{"formula": "CuRhSc2", "sg": "Pmma", "xc": "r²SCAN", "stiffness coefficient c44 [GPa]": 47.8, "stiffness coefficient c55 [GPa]": 57.1, "stiffness coefficient c66 [GPa]": 52.6}
{"formula": "Ca2O9P2Ti", "sg": "Cc", "xc": "r²SCAN", "stiffness coefficient c11 [GPa]": 205, "stiffness coefficient c12 [GPa]": 67.1, "stiffness coefficient c13 [GPa]": 72.2, "stiffness coefficient c22 [GPa]": 219, "stiffness coefficient c23 [GPa]": 83.4, "stiffness coefficient c33 [GPa]": 128}
{"formula": "As4Co3CuLa2", "sg": "P-4m2", "xc": "r²SCAN", "stiffness coefficient c11 [GPa]": 199, "stiffness coefficient c12 [GPa]": 62.6, "stiffness coefficient c13 [GPa]": 80.0, "stiffness coefficient c33 [GPa]": 196, "stiffness coefficient c44 [GPa]": 81.9, "stiffness coefficient c66 [GPa]": 53.0}
{"formula": "AuInPd4", "sg": "C2/m", "xc": "r²SCAN", "stiffness coefficient c46 [GPa]": -16.5}
{"formula": "K2O3Sn", "sg": "Pnma", "xc": "r²SCAN", "stiffness coefficient c11 [GPa]": 153, "stiffness coefficient c12 [GPa]": 15.5, "stiffness coefficient c13 [GPa]": 35.6, "stiffness coefficient c22 [GPa]": 87.2, "stiffness coefficient c23 [GPa]": 35.3, "stiffness coefficient c33 [GPa]": 69.7}
{"formula": "C14H16N14Zn", "sg": "C2/m", "xc": "r²SCAN+rVV10", "stiffness coefficient c46 [GPa]": -2.1}
{"formula": "COs2Zr4", "sg": "Fd-3m", "xc": "r²SCAN", "stiffness coefficient c11 [GPa]": 302, "stiffness coefficient c12 [GPa]": 140, "stiffness coefficient c44 [GPa]": 87.6}
{"formula": "NSr3Zn", "sg": "Pm-3m", "xc": "r²SCAN+rVV10", "stiffness coefficient c11 [GPa]": 86.9, "stiffness coefficient c12 [GPa]": 17.5, "stiffness coefficient c44 [GPa]": 32.2}